Simulation summary

- ordered HfSe₁.₂₅S₀.₇₅ in Pm, No. 6, Pm ordering, 33% unlike pairs: rVV10 ΔE relative to the Pm ordered structure (54% unlike pairs) -1.762 meV/atom